DFT results

amorphous InGaZnO4, O vacancy (charge +1; the missing O was bonded to 1 In and 3 Zn; nearest metals Zn at 1.9 Å, Zn at 2.0 Å, In at 2.2 Å, Zn at 2.4 Å and Ga at 3.4 Å) by LAK on r2SCAN geometries (remark: not checked against measurements; a learned potential made the glass; it may ionize in a larger cell; this form is never the stable one in HSE06) -> standard deviation σ of the entire In, Ga and H hyperfine pattern in ESR 492.4 mT, standard deviation of the full EPR spectrum due to In, Ga and H hyperfine splittings excluding the largest-contributing nucleus 27.9 mT, spin participation ratio (as a fraction of a cell of about 170 atoms) 0.046